hafnium(IV) oxide (HfO2) (space group Pca2_1), complex formed by a substitutional Y impurity at the Hf site and a substitutional Ti impurity at the Hf site, charge 0, spin 1/2, about C1 symmetry, nucleus: Ti with 7 O at 1.88 to 2.29 Å, part of the defect, 2.15 Å from the atom with the most spin | r2SCAN on HSE06 geometries (remark: a lower, rearranged state exists; the electron may be partly the host's own) | ∫(ρ↑ − ρ↓) dV over the atom's Voronoi cell -0.033 electrons
gallium monoarsenide (GaAs), complex formed by a substitutional O impurity at the As site and an As-on-Ga antisite defect, charge 0, spin 1/2, about C3v symmetry, nucleus: Ga with 1 O at 1.98 Å and 3 As at 2.45 to 2.51 Å, 3.82 Å from the atom with the most spin, mean of 3 alike | HSE06 (remark: this charge is never the stable one; the cell is far too small for this state) | ∫(ρ↑ − ρ↓) dV over the atom's Voronoi cell 0.057 electrons | s-projected spin magnetization within the atom's PAW sphere 0.026 electrons | site-projected net spin of p character (PAW sphere) 0.017 electrons | d-orbital spin population in the atom's PAW sphere 0.001 electrons
A-lanthanum sesquioxide, complex formed by a substitutional Y impurity at the La site and a substitutional Y impurity at the La site, charge +1, spin 1/2, about Cs symmetry, nucleus: La with 7 O at 2.37 to 2.71 Å, 4.34 Å from the atom with the most spin | PBEsol on HSE06 geometries | ∫(ρ↑ − ρ↓) dV over the atom's Voronoi cell 0.003 electrons
zinc-blende Si0.5Ge0.5, substitutional Mn impurity at the Si site, an ordered alloy, charge 0, spin 3/2, about C3v symmetry, nucleus: Ge with 4 Si at 2.40 to 2.41 Å, 6.05 Å from the atom with the most spin, mean of 6 alike | r2SCAN on HSE06 geometries (remark: may be spin-contaminated; sensitive to the k-mesh) | ∫(ρ↑ − ρ↓) dV over the atom's Voronoi cell -0.020 electrons
4H-carborundum, complex formed by a substitutional Sc impurity at the Si site and a substitutional Be impurity at the Si site, 4H polytype, charge -2, spin 1/2, on the hexagonal site of Si and the quasi-cubic site of Si, about Cs symmetry, nucleus: Si with 4 C at 1.83 to 1.90 Å, 1.83 Å from the atom with the most spin, mean of 2 alike | HSE06 | ∫(ρ↑ − ρ↓) dV over the atom's Voronoi cell 0.005 electrons | s-projected spin magnetization within the atom's PAW sphere -0.004 electrons | site-projected net spin of p character (PAW sphere) -0.009 electrons | d-orbital spin population in the atom's PAW sphere 0.011 electrons
elemental silicon (Si), complex formed by substitutional Se and substitutional As, charge 0, spin 1/2, about C3v symmetry, nucleus: Si with 4 Si at 2.36 Å, 5.81 Å from the atom with the most spin, mean of 6 alike | PBEsol on HSE06 geometries (remark: probably depends on the cell's size) | ∫(ρ↑ − ρ↓) dV over the atom's Voronoi cell 0.007 electrons
gallium monophosphide (GaP), complex formed by a vacant Ga site and a substitutional Si impurity at the Ga site, charge -1, spin 1/2, about C1 symmetry, nucleus: P with 3 Ga at 2.35 Å, with the most spin | DD-PBE0 on HSE06 geometries | ∫(ρ↑ − ρ↓) dV over the atom's Voronoi cell 0.543 electrons
wurtzite AlN (space group P63mc), Co on Al's site, charge 0, spin 2, about Cs symmetry, nucleus: Al with 4 N at 1.89 to 1.90 Å, 3.11 Å from the atom with the most spin, mean of 2 alike | PBEsol on HSE06 geometries (remark: not a gapped ground state in this method) | ∫(ρ↑ − ρ↓) dV over the atom's Voronoi cell 0.014 electrons
HfZrO4 (space group Pc), Al on Hf's site next to Ta on Hf's site, polar orthorhombic phase, Hf and Zr in alternate (001) planes, charge -1, spin 1/2, about C1 symmetry, nucleus: Ta with 7 O at 1.97 to 2.34 Å, part of the defect and with the most spin | DD-PBE0 on HSE06 geometries | ∫(ρ↑ − ρ↓) dV over the atom's Voronoi cell 0.679 electrons
sapphire (aluminum(III) oxide), complex formed by a substitutional Si impurity at the Al site and a substitutional Ge impurity at the Al site, charge -1, spin 1/2, about C3 symmetry, nucleus: Si with 6 O at 1.77 to 1.87 Å, part of the defect, 3.29 Å from the atom with the most spin | DD-PBE0 on HSE06 geometries (remark: this charge is never the stable one) | ∫(ρ↑ − ρ↓) dV over the atom's Voronoi cell -0.001 electrons
rutile titanium(IV) oxide, substitutional Ir impurity at the Ti site, charge +3, spin 1, about D2h symmetry, nucleus: Ti with 6 O at 1.91 to 2.09 Å, 3.65 Å from the atom with the most spin, mean of 4 alike | DD-PBE0 on HSE06 geometries (remark: the ground state is unsure) | ∫(ρ↑ − ρ↓) dV over the atom's Voronoi cell 0.000 electrons
β-Si3N4 (space group P63/m), Mg on Si's site next to Si on N's site, charge 0, spin 1/2, on the N site with 3 Si at a mean 1.73 Å, about Cs symmetry, nucleus: Si with 3 N at 1.75 to 1.76 Å, with the most spin | PBEsol on HSE06 geometries | ∫(ρ↑ − ρ↓) dV over the atom's Voronoi cell 0.257 electrons